Computed values

Crystal  Space group  Method  Remark  Energy of mixing ΔE$_{mix}$ (reference states: InAlP$_2$ and GaAlP$_2$, both in space group R3m) [meV/atom]
InGaAl2P4  R3m  PET-OMAD-S (machine-learned potential)  doubtful: the cell and its end members may not have kept one structure  7.919